Q: What does r²SCAN give for ZrTlAg$_{3}$S$_{4}$ [P$\bar{4}$3m] (under biaxial strain of -0.5% in the (001) plane) (remark: doubtful)?
A: The CBM effective mass is 0.66 m0.

Task: estimate the HLE17 result for C$_{5}$FeO$_{5}$ [C2/c] (at 6 gigapascals).
Answer: CBM effective mass 3.79 m0